* TiMnRuAl (space group F-43m, #216): PET-OMat-S (machine-learned potential) bulk modulus 178 GPa
* La2GeMoO8 (space group I-4, #82), neutral vacancy on the O sublattice (next to 1 Mo), 24-atom host supercell, chemical potentials taken from the elemental phases: r2SCAN+rVV10 formation energy 5.28 eV